pyrite-type PbO2 [Pa-3] was studied in GAM, where its calculated HOMO-LUMO gap equals 0.000 eV.